Task: estimate the DFT-r2SCAN result for the bcc W Σ3[1-10](77-8)/(-1-14) ATGB.
Answer: shortest W-W distance 2.55 Å